First-principles data

Q: What does PBEsol give for PbAl4Sb4S in R3m?
A: The hole effective mass (harmonic mean over directions) is 0.233 m_e.

Q: What does r²SCAN give for LiMgZrAu in F-43m?
A: The hole effective mass (harmonic mean over directions) is 0.309 m_e.

Q: What does MS0 give for CsRbHfCl2I4 in Cm?
A: The hole effective mass (harmonic mean over directions) is 1.513 m_e and the Rb2HfCl2I4–Cs2HfCl2I4 mixing energy (C2/m endmembers as reference) is 1.411 meV/atom.

Task: estimate the MS0 result for NaLiSn2Cl6 in R3.
Answer: hole effective mass (harmonic mean over directions) 1.950 m_e

Q: What does r2SCAN+SOC give for KLi2F3 in Immm (remark: doubtful)?
A: The hole effective mass (harmonic mean over directions) is 2.388 m_e.

Q: What does PBEsol give for Cd3Zn5S5Se3 in P3m1?
A: The hole effective mass (harmonic mean over directions) is 0.342 m_e, the G_VRH is 24.35 GPa, the VRH Young's modulus is 65.01 GPa, the elastic stiffness coefficient c11 is 98.42 GPa and the elastic stiffness coefficient c12 is 51.22 GPa.

Q: What does AM05 give for BaSnSeO6 in P312 (remark: doubtful)?
A: The hole effective mass (harmonic mean over directions) is 6.281 m_e.

Task: estimate the MGGAC result for ScInW2N6 in Pm (remark: doubtful).
Answer: hole effective mass (harmonic mean over directions) 0.883 m_e

Task: estimate the r2SCAN+SOC result for CsTlCu2Br4 in I222.
Answer: hole effective mass (harmonic mean over directions) 2.674 m_e

Q: What does PBEsol give for MgZn4Se2Te3 in R3m?
A: The hole effective mass (harmonic mean over directions) is 0.240 m_e.

Task: estimate the r²SCAN result for Li3Lu2ScS6 in P-31m.
Answer: hole effective mass (harmonic mean over directions) 0.512 m_e

Task: estimate the r²SCAN result for Be8Se7O in P3m1.
Answer: hole effective mass (harmonic mean over directions) 0.475 m_e, maximum phonon frequency at Γ (simulation cell) 605.7 cm^-1 and BeO–BeSe mixing energy (P63mc endmembers as reference) 143.2 meV/atom